DFT results

compound & symmetry & system & functional & remark & result \\
\hline
Si(100)-(2×1) surface made up of H–Si–Si–NH2 dimers with all NH2 groups on one side of the row & - & band of the wag of NH2 bonded to Hf and Si (one mode per cell) at the reacting site after the step N-H* + HfCl4 → N-HfCl3* + HCl, lateral cell size 1.2 nm² & r2SCAN+rVV10 & the product may have lower forms & harmonic vibrational frequency 944 cm⁻¹; harmonic wavenumber with deuterium substituted for hydrogen 727 cm⁻¹ \\
alpha-quartz silicon dioxide & P3_221, No. 154 & C(Si)-H(i) associate, charge -1, C1 symmetry, local vibrational mode: the 6th highest of 6, in a phonon gap & r2SCAN & its lab check passed, but had no case like this & harmonic frequency 927 cm⁻¹; harmonic frequency with the defect's H replaced by D 900 cm⁻¹; harmonic LVM frequency (defect carbon as ¹³C instead of ¹²C) 911 cm⁻¹ \\
hydroxylated m-HfO2(-111) (2.3 terminal OH and 2.3 μ-OH per nm²) & - & loss peak (mostly the O-H stretch of OH bonded to Hf) in the infrared difference spectrum (after less before, reacting groups only, field normal to the surface, 20 cm-1 line width) of the step O-H* + SiMe3Cl → O-SiMe3* + HCl, lateral cell size 1.3 nm² & r2SCAN+rVV10 & such values missed their lab check in r2SCAN+rVV10; the product may have lower forms & harmonic vibrational frequency 3809 cm⁻¹ \\
β-Si3N4(0001) with 6.0 NH2/nm² and 6.0 NH/nm² & - & band of the antisymmetric N-C stretch of CH3 bonded to N (mixed with the skeletal bend at Si bonded to two C and two N; rock of CH3 bonded to N; one mode per cell) at the reacting site after the step N-H* + SiMe3(NMe2) → N-SiMe2(NMe2)* + CH4, lateral cell size 1.5 nm² & PBEsol & such values missed their lab check in r2SCAN+rVV10; the product may have lower forms & harmonic vibrational frequency 1192 cm⁻¹ \\
4H-silicon carbide & P6_3mc, No. 186 & Ga(Si)-C(i) associate, 4H polytype, charge -1, Cs symmetry, local vibrational mode: the 2nd highest of 2, in a phonon gap & r2SCAN & its lab check passed, but had no case like this & harmonic frequency 657 cm⁻¹; harmonic LVM frequency (defect carbon as ¹³C instead of ¹²C) 654 cm⁻¹ \\